Computed values

La on Hf's site next to Lu on Hf's site in monoclinic HfO2 (P21/c) (charge -1, spin 1/2, about C1 symmetry, nucleus: O with 3 Hf at 2.13 to 2.21 Å and 1 La at 2.43 Å, 4.45 Å from the atom with the most spin) was studied in PBEsol on HSE06 geometries (remark: this charge is never the stable one), where its isotropic ¹⁷O HFCC equals -2.82 MHz, its electron–nuclear dipolar coupling constant T for ¹⁷O (A∥ = A_iso + 2T) equals -3.68 MHz, its ¹⁷O quadrupolar coupling constant CQ equals 0.77 MHz and its net unpaired spin inside the atomic Voronoi polyhedron equals 0.023 electrons.